DFT results

## Ga<sub>3</sub>NP<sub>2</sub> [R3], As-for-P substitution (site 2 of 2), substituted fraction x = 1/8
r2SCAN results
calculated highest occupied to lowest unoccupied eigenvalue gap: 0.000 eV

## Cu<sub>2</sub>As<sub>2</sub>ClF<sub>9</sub> [P1], small pair separation
HSE06+D3(BJ) results
remark: not the ground state
calculated highest occupied to lowest unoccupied eigenvalue gap: 3.952 eV
M<sub>tot</sub> per cell: 4 μB
largest local magnetic moment (spin contribution): 0.845 μB

## In<sub>4</sub>Al<sub>3</sub>AsSb<sub>6</sub> [P1], neutral missing Sb atom (site 2 of 6), 28-atom supercell
AM05 results
calculated highest occupied to lowest unoccupied eigenvalue gap: 0.000 eV

## CoSb2-type iridium pernitride, B-for-N substitution (site 1 of 2), substituted fraction x = 1/24
r2SCAN results
calculated highest occupied to lowest unoccupied eigenvalue gap: 0.000 eV

## hexagonal tungsten disilicide, vanadium-for-Si substitution, substituted fraction x = 1/18
vdW-DF-cx results
remark: doubtful: the moment doesn't fit the electron count, so bands are partly filled on this k-mesh
calculated highest occupied to lowest unoccupied eigenvalue gap: 0.000 eV

## 2H-CuAlO2 [P63/mmc], Rh substituting for Cu, 25% Rh
optB86b-vdW results
calculated highest occupied to lowest unoccupied eigenvalue gap: 0.000 eV

## pseudolyonsite (copper(II) orthovanadate), F-for-O substitution (site 1 of 4), substituted fraction x = 1/16
HSEsol results
remark: not the ground state
calculated highest occupied to lowest unoccupied eigenvalue gap: 1.277 eV
M<sub>tot</sub> per cell: 5 μB
largest local magnetic moment (spin contribution): 0.753 μB

## In<sub>6</sub>GaP<sub>4</sub>As<sub>3</sub> [Cm]
PBEsol results
calculated highest occupied to lowest unoccupied eigenvalue gap: 0.024 eV

## Ba2SiO2S2 [P21/m], As substituting for S (5-fold site), 1 in 8
M05-2X results
calculated highest occupied to lowest unoccupied eigenvalue gap: 3.816 eV
M<sub>tot</sub> per cell: 1 μB
largest local magnetic moment (spin contribution): 0.391 μB

## rubidium copper trichloride (RbCuCl<sub>3</sub>) [C2/c], neutral native Cl interstitial, 40-atom supercell
HSE06 results
remark: doubtful
calculated highest occupied to lowest unoccupied eigenvalue gap: 1.565 eV
M<sub>tot</sub> per cell: 3 μB
largest local magnetic moment (spin contribution): 0.635 μB

## Ga<sub>4</sub>Al<sub>2</sub>N<sub>3</sub>P<sub>3</sub> [R3], As-for-N substitution, substituted fraction x = 1/6
N12 results
calculated highest occupied to lowest unoccupied eigenvalue gap: 0.000 eV

## 3R-silver indium oxide, Cr-for-In substitution, substituted fraction x = 1/7
PBEsol results
calculated highest occupied to lowest unoccupied eigenvalue gap: 0.000 eV